harmonic transition-state theory on r2SCAN+rVV10//rev-vdW-DF2 run on the reaction CH3O* → CH3* + O* on Rh(100) (remark: the same calculation in rev-vdW-DF2 missed its lab check on barriers) finished: log₁₀ of the forward rate constant kf (s⁻¹) at 200 °C = -2.1, log₁₀ of the forward rate constant kf (s⁻¹) at 300 °C = 0.6, log₁₀ of the forward rate constant kf (s⁻¹) at 400 °C = 2.5, 300 °C reverse rate constant per site at unit coverages, log10(k/s⁻¹) = -3.2
harmonic transition-state theory on RPBE//rev-vdW-DF2 run on elementary step CCCHCHO* + O* → CCCHCO* + OH* on Ir(100) finished: common logarithm of the rate constant of the forward reaction in s⁻¹ per site, at 200 °C and unit coverages = -0.7, common logarithm of the rate constant of the forward reaction in s⁻¹ per site, at 300 °C and unit coverages = 1.7, common logarithm of the rate constant of the forward reaction in s⁻¹ per site, at 400 °C and unit coverages = 3.4, 300 °C reverse rate constant per site at unit coverages, log10(k/s⁻¹) = -3.1
harmonic transition-state theory on optB88-vdW//rev-vdW-DF2 run on the reaction RuCp2* → Ru(cyclo[CCHCHCHCH])(Cp)* + H* on Ru(0001) precovered with 3.8 CO per nm², 1.59 nm² cell (remark: the same calculation in rev-vdW-DF2 missed its lab check on clean surfaces' barriers; may be too fast, as any rise to the separated fragments isn't counted) finished: log₁₀ of the forward rate constant kf (s⁻¹) at 200 °C = 10.7, log₁₀ of the forward rate constant kf (s⁻¹) at 300 °C = 11.1, log₁₀ of the forward rate constant kf (s⁻¹) at 400 °C = 11.4
harmonic transition-state theory on RPBE//rev-vdW-DF2 run on reaction MoH2(EtCp)2* + H* → MoH2(EtCp)* + EtCpH* on Mo(110), EtCpH: 1-ethylcyclopentadiene (remark: an adsorbate's ring lies on the surface, and has nearly left its metal; a much lower path may exist; only an estimate, as no saddle converged) finished: common logarithm of the rate constant of the forward reaction in s⁻¹ per site, at 200 °C and unit coverages = -12.8, common logarithm of the rate constant of the forward reaction in s⁻¹ per site, at 300 °C and unit coverages = -8.2, common logarithm of the rate constant of the forward reaction in s⁻¹ per site, at 400 °C and unit coverages = -5.0